Simulation summary

We ran PET-OMat-S (machine-learned potential) on RhRuHf4 (space group P4/mmm) and found that its lowest q = 0 optical phonon frequency ν_opt (minus sign if imaginary) is 52.42 1/cm.

We ran SevenNet-l3i5 (machine-learned potential) on InBa2O4 (space group I4/mmm) and found that its lowest q = 0 optical phonon frequency ν_opt (minus sign if imaginary) is 64.92 1/cm.

When TiLi2Sr2Se5 (space group C2/m) is calculated with SevenNet-l3i5 (machine-learned potential), the lowest q = 0 optical phonon frequency ν_opt (minus sign if imaginary) is -98.48 1/cm.

When Zn6AgRuSr2 (space group C2/m) is calculated with PET-MAD-S 1.6 (machine-learned potential), the lowest q = 0 optical phonon frequency ν_opt (minus sign if imaginary) is 20.75 1/cm.

When ordered TaGa0.75Al0.25 (space group Pmm2) is calculated with PET-OMat-S (machine-learned potential), the lowest q = 0 optical phonon frequency ν_opt (minus sign if imaginary) is 36.45 1/cm.

When FrAg2CuS2 (space group C2/m) is calculated with DFT (PBEsol), the lowest q = 0 optical phonon frequency ν_opt (minus sign if imaginary) is 42.11 1/cm, the ⟨ε∞⟩ is 5.002 and the polarization-averaged long-wavelength refractive index is 2.236.

We ran PET-OMat-S (machine-learned potential) on TiMo2Si2C5 (space group P3m1) and found that its lowest q = 0 optical phonon frequency ν_opt (minus sign if imaginary) is 51.63 1/cm.

When Ca2ZnSO6 (space group R-3) is calculated with DFT (PBEsol), the lowest q = 0 optical phonon frequency ν_opt (minus sign if imaginary) is 102.0 1/cm, the ⟨ε∞⟩ is 4.357, the polarization-averaged long-wavelength refractive index is 2.087 and the ne − no is -0.028.

When Bi2CuZr6 (space group P-62m) is calculated with vdW-DF-cx, the lowest q = 0 optical phonon frequency ν_opt (minus sign if imaginary) is 75.69 1/cm.

We ran HSE06+D3(BJ) on C6H13ClN2 (space group Cmc21) (at p = 2 GPa) and found that its lowest q = 0 optical phonon frequency ν_opt (minus sign if imaginary) is 43.63 1/cm.

We ran SevenNet-l3i5 (machine-learned potential) on SnSc3P2 (space group P63/mmc) and found that its lowest q = 0 optical phonon frequency ν_opt (minus sign if imaginary) is 43.75 1/cm.

When TlZr5 (space group Amm2) is calculated with PET-OMat-S (machine-learned potential), the lowest q = 0 optical phonon frequency ν_opt (minus sign if imaginary) is 49.13 1/cm.

We ran PET-OMAD-S (machine-learned potential) on Sn3Se2Te (space group P2/m) and found that its lowest q = 0 optical phonon frequency ν_opt (minus sign if imaginary) is -44.26 1/cm.

We ran MACE-MPA-0 (machine-learned potential) on InSbS2 (space group P4/mmm) and found that its lowest q = 0 optical phonon frequency ν_opt (minus sign if imaginary) is -138.7 1/cm.

We ran PET-OMAD-S (machine-learned potential) on BiCs6SbSe6 (space group R3m) and found that its lowest q = 0 optical phonon frequency ν_opt (minus sign if imaginary) is 20.39 1/cm.

When Zn4AuCdMg2 (space group Pm) is calculated with PET-MAD-S 1.6 (machine-learned potential), the lowest q = 0 optical phonon frequency ν_opt (minus sign if imaginary) is 48.06 1/cm.

When C6H2B2Cl2O4 (space group P-1) (at p = 2 GPa) is calculated with HSE06+D3, the lowest q = 0 optical phonon frequency ν_opt (minus sign if imaginary) is 72.51 1/cm.

When Al3B3Sb4As2 (space group P3m1) is calculated with PET-OMAD-S (machine-learned potential), the lowest q = 0 optical phonon frequency ν_opt (minus sign if imaginary) is 28.13 1/cm.

We ran DFT-LDA on Ti2Mn2Co2GaAl (space group P-4m2) and found that its lowest q = 0 optical phonon frequency ν_opt (minus sign if imaginary) is 160.7 1/cm.

When Pb5Sn2Te7 (space group Immm) is calculated with PET-MAD-S 1.6 (machine-learned potential), the lowest q = 0 optical phonon frequency ν_opt (minus sign if imaginary) is -48.15 1/cm.

When B1 yttrium nitride ((110) plane strained biaxially by +1.6%, remaining dimensions unchanged) is calculated with DFT (PBEsol), the lowest q = 0 optical phonon frequency ν_opt (minus sign if imaginary) is 134.7 1/cm.

When Mo2SnS2Se4 (space group P3m1) is calculated with r2SCAN+rVV10, the lowest q = 0 optical phonon frequency ν_opt (minus sign if imaginary) is -52.53 1/cm.

When InV2FeN (space group P4/mmm) is calculated with DFT (PBEsol), the lowest q = 0 optical phonon frequency ν_opt (minus sign if imaginary) is 155.3 1/cm.

We ran SevenNet-l3i5 (machine-learned potential) on TmLiSe2 (space group R-3m) and found that its lowest q = 0 optical phonon frequency ν_opt (minus sign if imaginary) is 101.9 1/cm.

When C2Cl16Si6 (space group P-1) (at 4.5 GPa) is calculated with rVV10, the lowest q = 0 optical phonon frequency ν_opt (minus sign if imaginary) is 40.08 1/cm.

We ran rVV10 on C10H10Cl2CdN6O2 (space group P-1) (at p = 2 GPa) and found that its lowest q = 0 optical phonon frequency ν_opt (minus sign if imaginary) is 27.38 1/cm.

We ran SevenNet-0 (machine-learned potential) on Hf2TiLiO6 (space group I4/m) and found that its lowest q = 0 optical phonon frequency ν_opt (minus sign if imaginary) is -301.7 1/cm.

We ran PET-MAD-S 1.6 (machine-learned potential) on HgCu5 (space group P-62m) and found that its lowest q = 0 optical phonon frequency ν_opt (minus sign if imaginary) is 98.80 1/cm.

When In3AlO (space group Pm-3m) is calculated with r2SCAN meta-GGA, the lowest q = 0 optical phonon frequency ν_opt (minus sign if imaginary) is -92.53 1/cm.

We ran HSE06+D3(BJ) on C4H6Cl10Si4 (space group P-1) (at p = 2 GPa) and found that its lowest q = 0 optical phonon frequency ν_opt (minus sign if imaginary) is 55.99 1/cm.

When CaLaGaSn (space group Amm2) is calculated with HSE06 hybrid DFT, the lowest q = 0 optical phonon frequency ν_opt (minus sign if imaginary) is 79.30 1/cm.

We ran r2SCAN meta-GGA on GaTiCl6 (space group R-3) and found that its lowest q = 0 optical phonon frequency ν_opt (minus sign if imaginary) is 84.55 1/cm.